First-principles data

the polar Pca2₁ phase of ZrO2 with 3.12 cat.% Te (fully relaxed, single Zr31TeO64 SQS) was studied in r2SCAN, where its mean strain-clamped static permittivity, electronic plus ionic equals 26.4, its static dielectric constant along the long a axis at fixed strain equals 23.2, its ε22(0), electronic plus ionic, at fixed strain equals 28.6 and its εc at fixed strain (static, polar axis) equals 27.4.
Within ωB97M-V//ωB97X-D3(BJ), the gas-phase dissociation SeMe(iPr)⁺ → Se(iPr) + CH3⁺ (remark: not checked against measurements) is found to have a dissociation energy D_0 of 4.35 eV.
amorphous gallium zinc oxide (Ga:Zn = 1:1 in atomic ratio) with interstitial hydrogen (162-atom model no. 5) was studied in HSE06 (relaxed in HSE06) + transition-state theory with r²SCAN prefactors (remark: a learned potential made the glass; the activation energy is too high, to judge by measurements), where its Ea from an Arrhenius fit of the defect diffusivity over 100–400 °C, charge state +1 equals 0.99 eV and its log10 of the diffusion pre-exponential factor D0 in cm²/s, charge state +1, 100 to 400 °C equals -2.0.
Within rev-vdW-DF2, the reaction Ta(N(CH3)2)5(g) + 3/2 [AlCl3]2(g) + 2 H2(g) → Al3Ta(s) + 5 CH3NCH2(g) + 9 HCl(g) (remark: this method missed its lab check, putting depositions too far uphill) is found to have a ZPE-uncorrected reaction energy (electronic energies only) of 16.66 eV, a Gibbs free energy change at 200 °C for gaseous reactants and products each at 1 bar of 8.89 eV, a Gibbs free energy change at 300 °C for gaseous reactants and products each at 1 bar of 7.46 eV and a Gibbs free energy change at 400 °C for gaseous reactants and products each at 1 bar of 6.03 eV.
paired Y_Hf and V_O at the 180° DW on (010) in o-Hf0.5Zr0.5O2 (Pca2_1) (Pbca-like wall with tetragonal mode reversed and polar layers in registry, layered cation order along c, q = +1, defect pair at (0, 0, 0) and (0.25, -0.25, 0.25) in the nonpolar parent cell, 3-fold coordinated O site, one pair per 53 Å² of wall, wall motion with O passing through the cation plane) was studied in LDA on r²SCAN+rVV10 geometries (remark: not checked against measurements), where its energy barrier for moving the defect-free domain wall over the same wall area equals 0.766 eV.
hexagonal LaCuSn (P63/mmc) (after r2SCAN structural relaxation) was studied in PBEsol + Boltzmann transport with a constant relaxation time (remark: the same calculation in r2SCAN missed its lab check on Hall coefficients for a constant mean free path; the mean Hall coefficient's sign depends on the scattering that is assumed; so anisotropic that a polycrystal's value can lie far from the mean), where its low-field Hall coefficient R0 for H ∥ a at T = 295 K equals 17.0 ×10⁻¹⁰ m³/C, its low-field ordinary Hall coeff. (295 K, B ∥ c, n-type negative) equals 18.3 ×10⁻¹⁰ m³/C and its orientation-averaged normal Hall coefficient at 295 K (low field, negative for n-type conduction) equals 17.4 ×10⁻¹⁰ m³/C.
aqueous-phase silicon–oxygen bond cleavage by HF2⁻ in hydrogen silsesquioxane modeled as the SiH(OH)2–OSiH3 cluster (associative pathway, 3 additional explicit waters, etchant concentration 1 mol/L) was studied in PBE0-D3(BJ)/SMD//B3LYP-D4 (remark: this method missed its lab check; the change with temperature is unreliable), where its log10 of the reaction rate per bond in 1/s from the Eyring equation at 80 °C with 1 M etchant equals 5.2.
The reaction C4H11OSi* + H2O → SiMe3(OMe) + OH* at a full inhibitor layer of methoxytrimethylsilane (bound by SiMe3(OMe) → SiC4H11O* + ½ H2; 2.5 per nm²) on bare Ru(0001) (1.57 nm² cell, gas at 10 Pa) was studied in transition-state theory on r²SCAN+rVV10 (remark: this method missed its lab check on layers' densities and losses; includes a rearrangement of the surface; some of the layer's molecules broke further as it was packed), where its Arrhenius activation energy at 250 °C, relative to the adsorbed state equals 0.82 eV, its log10(A / s⁻¹) for the reaction from the adsorbed state at 250 °C equals 14.7 and its lg(k/s⁻¹) for the reaction starting from the adsorbed state, 250 °C equals 6.8.
Within r2SCAN, an O atom (bonded to 1 In and 3 Zn; 3.21 Å from the defect) at interstitial H (charge -1; as H on metal; nearest metals Zn at 1.7 Å, Zn at 1.8 Å, Zn at 2.4 Å, Zn at 2.6 Å and Zn at 2.6 Å) in amorphous phase of In-Ga-Zn-O with 1:1:4 cation stoichiometry (remark: such values missed their lab check; a learned potential made the glass; usually not the lowest form at this charge) is found to have a C_Q(¹⁷O) of 2.58 MHz and a quadrupolar asymmetry parameter ηQ of 0.83.
Within PBEsol, Ir self-diffusion along the Σ7 (321)[-111] symmetric tilt grain boundary in fcc Ir (remark: the same calculation in r2SCAN missed its lab check) is found to have a migration activation energy of Ir monovacancies along [-111] of 0.67 eV, a migration activation energy of Ir monovacancies along [1-45] of 1.35 eV, a self-interstitial migration barrier along [-111] (Ir) of 1.35 eV and a self-interstitial migration barrier along [1-45] (Ir) of 1.76 eV.
Within r²SCAN+rVV10//rev-vdW-DF2, the reaction Ni(iPr-amd)* → Ni* + iPr-amd* on Si-terminated NiSi2(111) (iPr-amd: N,N'-diisopropylacetamidinate) (remark: the same calculation in rev-vdW-DF2 missed its lab check; the surface itself rearranges; the barrier may be too low, as DFT didn't follow the whole path) is found to have a barrier height from the adsorbed reactant to the transition state of 1.69 eV.
Within RPBE + transition-state theory with r²SCAN vibrations, a Cu vacancy defect (Vac_Cu) in tetragonal CuAl2 (copper dialuminide) (I4/mcm) (remark: the same calculation in r2SCAN missed its lab check on diffusion in compounds) is found to have a log10 of the defect diffusivity in the basal plane in cm²/s at 300 °C of -11.5.
Within HSE06-D3(BJ)//r²SCAN+rVV10, bis(ethylcyclopentadienyl)ruthenium adsorbed on a full inhibitor layer of methanesulfonic acid (bound by MeSO3H + OH* → CH3SO3* + H2O; 0.7 per nm²) on methylated a-SiO2 (SiOCH model) with 2.8 Si-CH3 and 1.4 OH per nm² (supercell area of 1.45 nm²) (remark: not checked against measurements; one patch of a glass that a learned potential made; the slab may have a lower form) is found to have an E_ads of the molecule (negative = bound) of -0.77 eV.
The reaction [C6H6N]* + GaMe3 → Me* + [C6H6N]GaMe2 (GaMe3 = trimethylgallium) at a full inhibitor layer of aniline (bound by aniline + OH* → C6H6N* + H2O; 4.5 per nm²), less one molecule per cell, on amorphous Al2O3 with 7.2 OH/nm² (at a gas pressure of 10 Pa, in a 1.11 nm² simulation cell) was studied in transition-state theory on rev-vdW-DF2//r²SCAN+rVV10 (remark: not checked against measurements; an unconfirmed saddle; one patch of a glass that a learned potential made; the slab has a lower form; with estimated vibrations), where its log10 of the site-normalized net reaction rate in s⁻¹ at 150 °C, with competing channels neglected equals -9.8, its log10 of the site-normalized net reaction rate in s⁻¹ at 250 °C, with competing channels neglected equals -8.6 and its log10 of the site-normalized net reaction rate in s⁻¹ at 350 °C, with competing channels neglected equals -7.7.
the gas-phase reaction B(NEt2)3 + HF → BF(NEt2)2 + HNEt2 was studied in r²SCAN-D4//PBE0-D3(BJ) (remark: not checked against measurements), where its enthalpy of reaction at 298 K equals -77.0 kJ mol⁻¹.
the gas-phase dissociation Ru(allyl)(CO)3 → Ru(allyl)(CO)2 + CO was studied in B2GP-PLYP-D3(BJ)//ωB97X-D3(BJ) (remark: not checked against measurements), where its bond dissociation energy D_0 equals 1.31 eV.
Within optB86b-vdW, a bilayer of H-WSTe (S-W-Te from the bottom) on MoSe2 in AbA BcB stacking (bottom-up stacking notation, uppercase anions, strained into a commensurate 1×1 cell) (remark: not checked against measurements) is found to have a theoretical electronic band gap of 0.64 eV.
gaseous P(SiH3)3 (name: tris(silyl)phosphine) was studied in PBE0-D3(BJ)//ωB97X-D3(BJ) (remark: not checked against measurements), where its vertical IE equals 9.29 eV and its adiabatic ionisation energy equals 8.12 eV.
Within ωB97M-V with measured sublimation enthalpies and rev-vdW-DF2's formation energy of the solid, the reaction Ru(C6H6)(chd)(g) + 1/3 Si3H8(g) → RuSi(s) + 2 C6H6(g) + 7/3 H2(g) (chd: 1,3-cyclohexadiene) (remark: this method missed its lab check) is found to have a reaction enthalpy at 298 K of -2.89 eV.
Within LAK on r²SCAN geometries, an H atom (neighbours Zn at 1.62 Å (which has 3 O), Zn at 1.89 Å (4 O); nearest O at 2.65 and 2.88 Å) at an O vacancy holding one H (charge 0; as H on metal; the missing O was bonded to 2 Ga and 2 Zn; nearest metals Zn at 1.8 Å, Zn at 2.2 Å, Ga at 2.7 Å, Ga at 3.1 Å and Ga at 3.4 Å) in amorphous phase of In-Ga-Zn-O with 1:3:6 cation stoichiometry (remark: a learned potential made the glass; this form is never the stable one in HSE06) is found to have a local s spin magnetization inside the PAW sphere of 0.001 electrons.
the reaction Si3H8* → SiH3SiH2* + SiH3* on Mo/Si-terminated tetragonal MoSi2(110) was studied in rev-vdW-DF2 (remark: it probably has a faster way to split), where its breaking Si–Si bond length in the transition state equals 3.35 Å, its imaginary frequency of the transition state (magnitude, rigid slab) equals 28 cm^-1, its transition-state net Bader charge of the adsorbate equals -0.59 e and its ZPE difference between transition state and initial state equals 0.01 eV.
Within r²SCAN+rVV10 with HSE06 band edges, Ag replacing Cd (Ag_Cd) in greenockite (cadmium(II) sulfide) (dopant-favourable growth limit, (Δμ_Ag, Δμ_Cd) = (-0.12, -1.49) eV with respect to the elements) (remark: an unsure finite-size correction; not checked against measurements) is found to have a defect formation energy of the +3 charge state for EF at the valence band edge of 1.79 eV.
Within transition-state theory on optB88-vdW//r²SCAN+rVV10, the reaction [C5H7O2]* + HfCp2Me2 → Me* + [C5H7O2]Hf(C5H5)2Me (HfCp2Me2 = bis(cyclopentadienyl)dimethylhafnium) at a full inhibitor layer of acetylacetone (enol) (bound by Hacac + NH2* → C5H7O2* + NH3; 3.4 per nm²) on NH2/NH-terminated amorphous Si3N4 (4.3 NH2/nm², 4.3 NH/nm²) (at a gas pressure of 10 Pa, in a 1.16 nm² simulation cell) (remark: not checked against measurements; from a constrained structure, not a true saddle; its edge-sharing tetrahedra may be unusually reactive; one patch of a glass that a learned potential made; the slab has a lower form; with estimated vibrations) is found to have an Arrhenius activation energy at 250 °C, relative to the adsorbed state of 5.18 eV, a lg(k/s⁻¹) for the reaction starting from the adsorbed state, 250 °C of -38.9 and a log10 of the reactive sticking coefficient at 250 °C of -49.0.
A Ga atom (neighbours O at 1.87, 1.87 and 1.87 Å; nearest metal Ga at 2.75 Å; 4.92 Å from the defect) with the most spin in its sphere at an O vacancy (charge +1; the missing O was bonded to 3 Ga; nearest metals Ga at 1.5 Å, Ga at 2.2 Å, Ga at 2.6 Å, Zn at 3.3 Å and Ga at 3.3 Å) in a-Ga-Zn-O (cation ratio Ga:Zn = 2:1) was studied in HSE06 on r²SCAN geometries (remark: a learned potential made the glass; this form is never the stable one in HSE06), where its local s spin magnetization inside the PAW sphere equals 0.084 electrons, its α minus β p-electron population in the atom's PAW sphere equals 0.099 electrons and its d-orbital spin population in the atom's PAW sphere equals 0.013 electrons.
an isolated Rb⁰–Ba⁰ atom pair (lowest-energy spin-unrestricted solution found) was studied in scalar-relativistic ωB97M-V (remark: unlike r2SCAN's), where its number of spin-up minus spin-down electrons with the atoms 1.5 Å apart equals 1.
Within CCSD(T)//ωB97X-D3(BJ), the gas-phase dissociative electron attachment e⁻ + BiBr2 → BiBr + Br⁻ (remark: not checked against measurements) is found to have a thermochemical onset at 0 K of -1.11 eV.
An O atom (neighbours Ga at 1.90 Å (which has 3 O), Ga at 1.91 Å (4 O), Ga at 1.93 Å (4 O); 2.35 Å from the defect) at an O vacancy (charge +1; the missing O was bonded to 1 In, 1 Ga and 1 Zn; nearest metals Ga at 1.7 Å, Zn at 1.9 Å, In at 2.3 Å, Ga at 2.8 Å and Ga at 3.3 Å) in low-density a-InGaZnO4 (ρ = 5.53 g/cm³) was studied in r2SCAN (remark: a learned potential made the glass; this form is never the stable one in HSE06), where its local s spin magnetization inside the PAW sphere equals 0.006 electrons and its α minus β p-electron population in the atom's PAW sphere equals 0.060 electrons.
Within RPBE on r²SCAN geometries, Al-site Y at the energy barrier top for 1/6[11-2] shear on (111) in cubic Al (aluminum) (Fm-3m) (remark: not checked against measurements) is found to have an E_seg at the site nearest the fault plane, negative for binding of -0.313 eV.
Within PBE0-D3(BJ), the gas-phase reaction CH3CCN(CH3)CH3 → CH3CCNCH3 + CH3 is found to have an enthalpy of reaction at 298 K of 258.6 kJ mol⁻¹ and a ΔS at 298 K and 1 bar of 176 J/(mol K).
the 1st intermediate of aq. Ga-As cleavage by HCl (GaCl2(H2O)-AsH2, cluster model for GaAs) (3 further explicit waters, etchant at 1 mol/L, its parts already together, a path on which the metal first binds the new group; at this point: with the bond whole and a new group other than water on the metal) was studied in ωB97M-V/SMD//B3LYP-D4, where its Ga-As Wiberg bond order (bond to the leaving group) equals 0.94, its q_IAO(central Ga) equals 0.61 e and its IAO charge on the leaving As equals -0.10 e.
An O atom (bonded to 2 In at 2.08 to 2.14 Å and 2 Hf at 2.21 to 2.33 Å; 1.0 Å into the amorphous HfO2 from the interface) in a stack of amorphous HfO2 on amorphous In2O3 was studied in HSE06 ΔSCF (remark: atoms' shifts narrowly missed their lab check; one small model of the interface; includes this model's interface dipole), where its O 1s binding energy shift relative to the average inside the amorphous In2O3 equals 0.34 eV.
the gas-phase dissociative ionization e⁻ + EtCOMe → CH3C(O)CH2⁺ (rearranged) + CH3 + 2 e⁻ (parent molecule: 2-butanone) was studied in r²SCAN-D4//ωB97X-D3(BJ), where its thermochemical onset at 0 K equals 10.16 eV.